Computed values

Within DFT-LDA, tetragonal SrCuBi (space group #129) is found to have a shear modulus (VRH average) of 26.11 GPa, a Young's modulus E in the Hill approximation of 67.18 GPa, a single-crystal elastic constant C11 of 95.31 GPa, a single-crystal elastic constant C12 of 29.00 GPa, a single-crystal elastic constant C13 of 34.87 GPa and a single-crystal elastic constant C33 of 83.98 GPa.